Calculated properties

[hybrid DFT (HSE06)] SrRhO₄ (space group C2/c): calculated Eg = 1.22 eV
[DFT (r2SCAN)] CsLiMgS2 (space group I-4m2), (100) surface, 8.3 Å film: calculated min. direct gap = 3.647 eV
[DFT-PBEsol] tetragonal CsAuBr₃ perovskite (100) (space group I4/mmm), 3.8 Å film: γ_surf = 0.15 J/m²
[DFT-PBEsol] BaH4O2Br2 (space group C2/c), (001) surface, 3.8 Å film: CBM depth below vacuum = 1.89 eV
[DFT (r2SCAN)] Ca₂SnTe₃ (space group Immm): G_VRH = 25.17 GPa, E_VRH = 62.73 GPa, isotropic Poisson ratio (VRH) = 0.246, aggregate compressional wave velocity VP = 3.898 km s⁻¹, vt (polycrystal) = 2.262 km s⁻¹, elastic-constant Debye temperature TD = 233.7 K
[r2SCAN+D3(BJ)] Mo₄Se₆TeS (space group P1): density of states within about 0.4 eV of the Fermi energy = 0.252 states/eV per atom, mixing enthalpy with respect to P-1 Mo₂Se₃Te and P-1 Mo₂Se₃S = 1.875 meV per atom
[hybrid DFT (HSE06)] La₂Pd₃Ge₅ (space group C2/c), neutral germanium self-interstitial, 40-atom cell, from the pure elements (remark: doubtful: it includes the strain energy of another functional's geometry): E_f = 3.18 eV
[DFT-PBEsol] Cs2TlCl5 (space group I4mm), (100) surface, 11.6 Å film: IP = 7.21 eV
[HSE06+D3(BJ)] SbP (space group P-1), sheet, 4 layers: density of states within about 0.2 eV of the Fermi energy = 0.122 states/eV per atom
[DFT (r2SCAN)] BaCaAu₂ (110) (space group Fm-3m), 10.7 Å film: workfunction = 2.22 eV
[DFT (r2SCAN)] CaAu₂GaAl (space group P4/nmm), neutral missing aluminum atom, 30-atom cell: average outward displacement of the defect's nearest neighbors = 0.000 Å, maximum host-atom displacement = 0.106 Å
[DFT-PBEsol] Zr₂MoCu, thin (110)-oriented layer, about 7 Å thick: workfunction = 4.27 eV
[hybrid DFT (HSE06)] Hf₂WTiO₈ (100) (space group Cmm2), 10.0 Å film (remark: doubtful): calculated Eg = 1.06 eV
[HSE12s] In2NAs (space group Pmc21), neutral In vacancy (site 2 of 2), 32-atom cell: density of states within about 0.4 eV of the Fermi energy = 0.179 states/eV per atom
[DFT (LDA)] TaNb2Mo5 (space group I4/mmm), (100) surface, 9.0 Å film: density of states within about 0.2 eV of the Fermi energy = 0.782 states/eV per atom
[DFT (r2SCAN)] Fr₂NaFeCl₆ (110) (space group Fm-3m), 11.0 Å film: IP = 6.59 eV